Compound; Space group; Case; Theory; Remark; Result
hexagonal Al2SeS; P-6m2; point defect Va_Al (q = 0) (next to 1 Al and 3 Se), 32 atoms/cell; r²SCAN+D3(BJ); doubtful: the moment doesn't fit the electron count, so bands are partly filled on this k-mesh; "total magnetic moment per cell 0.556 Bohr magnetons; largest single-site spin moment (m_max) 0.024 Bohr magnetons"
rhombohedral ZnSnO3; R32; point defect Va_Sn (q = 0), 40 atoms/cell; PW91; -; "total magnetic moment per cell 4 Bohr magnetons; largest single-site spin moment (m_max) 0.393 Bohr magnetons"
alpha-quartz SiO2; -; point defect Cu_i (q = 0), 27 atoms/cell; PBE; -; "total magnetic moment per cell 0.926 Bohr magnetons; largest single-site spin moment (m_max) 0.233 Bohr magnetons"
orthorhombic Mg3Zn5Te8; Pmm2; point defect Ag_Zn (site 3 of 3), on 1 of 10 sublattice sites; r²SCAN; doubtful; "total magnetic moment per cell 0.332 Bohr magnetons; largest single-site spin moment (m_max) 0.046 Bohr magnetons"
orthorhombic Al5P2As3; Imm2; point defect Al_As (q = 0) (site 2 of 2), 30 atoms/cell; PBE+D3; doubtful: the moment doesn't fit the electron count, so bands are partly filled on this k-mesh; "total magnetic moment per cell 1.667 Bohr magnetons; largest single-site spin moment (m_max) 0.158 Bohr magnetons"
trigonal Cd2SSe; P3m1; point defect Al_Cd (site 3 of 6), on 1 of 18 sublattice sites; PW91; doubtful; "total magnetic moment per cell 0.408 Bohr magnetons; largest single-site spin moment (m_max) 0.045 Bohr magnetons"
NaLiNb2O6; R3; N substituting for O (4-fold site), 1 in 24; PBEsol; -; "total magnetic moment per cell 1 Bohr magnetons; largest single-site spin moment (m_max) 0.532 Bohr magnetons"
orthorhombic Mo2SBr2; Cmcm; point defect Te_Br (2-fold site), on 1 of 12 sublattice sites; r²SCAN+rVV10; -; "total magnetic moment per cell 1 Bohr magnetons; largest single-site spin moment (m_max) 0.362 Bohr magnetons"
dolomite CaMgC2O6; R-3; point defect B_C, on 1 of 8 sublattice sites; r²SCAN; -; "total magnetic moment per cell 1 Bohr magnetons; largest single-site spin moment (m_max) 0.268 Bohr magnetons"
monoclinic In2Ga4PAs5; Pm; point defect Ti_In (next to 2 As and 2 P), on 1 of 4 sublattice sites; PBEsol; -; "total magnetic moment per cell 0.926 Bohr magnetons; largest single-site spin moment (m_max) 0.588 Bohr magnetons"
monoclinic AsPS3; P21/c; point defect P_S (q = 0) (site 2 of 3), 40 atoms/cell; vdW-DF; -; "total magnetic moment per cell 1 Bohr magnetons; largest single-site spin moment (m_max) 0.488 Bohr magnetons"
Sc2Se2Te; -; Bi substituting for Te in a sheet, 1 in 7; PBEsol; doubtful: the moment doesn't fit the electron count, so bands are partly filled on this k-mesh; "total magnetic moment per cell 0.519 Bohr magnetons; largest single-site spin moment (m_max) 0.072 Bohr magnetons"
HfO2; Pca21; P substituting for O (3-fold site), 1 in 16; PBE+rVV10L; -; "total magnetic moment per cell 0.998 Bohr magnetons; largest single-site spin moment (m_max) 0.317 Bohr magnetons"
BN; P-6m2; S substituting for N (site 1 of 2), 1 in 18; rev-vdW-DF2; doubtful: the cell's symmetry or starting geometry may have kept it from a lower structure; "total magnetic moment per cell 0.369 Bohr magnetons; largest single-site spin moment (m_max) 0.035 Bohr magnetons"
MnNiZn2Te4; Pmm2; P substituting for Te (next to 2 Mn and 2 Zn), under +2% of biaxial strain in the (001) plane ({001} on the underlying tetragonal axes), 25% P; PW91; doubtful: the moment doesn't fit the electron count, so bands are partly filled on this k-mesh; "total magnetic moment per cell 3.235 Bohr magnetons; largest single-site spin moment (m_max) 3.803 Bohr magnetons"
orthorhombic Ga2AlN3; Imm2; point defect Va_Al (q = 0), 30 atoms/cell; optB86b-vdW; -; "total magnetic moment per cell 3 Bohr magnetons; largest single-site spin moment (m_max) 0.425 Bohr magnetons"
trigonal SnSSe; P3m1; point defect P_S (site 1 of 2), on 1 of 8 sublattice sites; HSE06; -; "total magnetic moment per cell 1 Bohr magnetons; largest single-site spin moment (m_max) 0.220 Bohr magnetons"
hexagonal VSSe; P63mc; point defect Cl_S, on 1 of 8 sublattice sites; PBE+D3(BJ); doubtful; total magnetic moment per cell 2.473 Bohr magnetons
TiO2; P6222; Br substituting for O, 16.7% Br; PBE; -; "total magnetic moment per cell 1 Bohr magnetons; largest single-site spin moment (m_max) 0.333 Bohr magnetons"
Ca2Mn3O8; C2/m; Sb substituting for Mn (site 2 of 2), 1 in 6; AM05; -; "total magnetic moment per cell 14 Bohr magnetons; largest single-site spin moment (m_max) 2.678 Bohr magnetons"
InAlN2; I-42d; Hg substituting for Al, 1 in 10; PBE; -; "total magnetic moment per cell 1 Bohr magnetons; largest single-site spin moment (m_max) 0.119 Bohr magnetons"
orthorhombic Ta2O5; Cmmm; point defect P_O (site 3 of 3), 20% P doping; PBEsol; -; "total magnetic moment per cell 0.985 Bohr magnetons; largest single-site spin moment (m_max) 0.305 Bohr magnetons"
triclinic Sn4S5Se3; P1; point defect Sb_Se (site 1 of 3), on 1 of 6 sublattice sites; rev-vdW-DF2; doubtful; "total magnetic moment per cell 0.223 Bohr magnetons; largest single-site spin moment (m_max) 0.058 Bohr magnetons"
tetragonal CuAgGa2Se4; I-4; point defect Pd_Cu, on 1 of 4 sublattice sites; r²SCAN; -; "total magnetic moment per cell 1 Bohr magnetons; largest single-site spin moment (m_max) 0.519 Bohr magnetons"